DFT results

Task: estimate the HSE03 result for CGe4Si5 (space group I-4m2, no. 119) (+2.4% [110]/[001] shear strain).
Answer: strain-induced change in total energy 2.786 meV atom⁻¹ and shear stress σ_s 1.980 GPa

Task: estimate the r²SCAN result for CuInSSe (space group I2_12_12_1, no. 24) (-2.25% strain along the [001] axis, no transverse cell relaxation).
Answer: strain-induced change in total energy 3.207 meV atom⁻¹ and uniaxial tensile stress (negative in compression) -2.032 GPa

Task: estimate the GGA-PBEsol result for silver aluminum disulfide (space group P3m1, no. 156) (-1% biaxial strain parallel to (10-10)).
Answer: strain-induced change in total energy 2.080 meV atom⁻¹ and half-trace of the in-plane stress tensor (compression negative) -1.812 GPa

Task: estimate the TM result for Cu2MgS4Si (space group Pmn2_1, no. 31) (+1% biaxial strain parallel to (001)) (remark: doubtful: the cell may not be fully relaxed).
Answer: strain-induced change in total energy 0.921 meV atom⁻¹ and half-trace of the in-plane stress tensor (compression negative) 1.170 GPa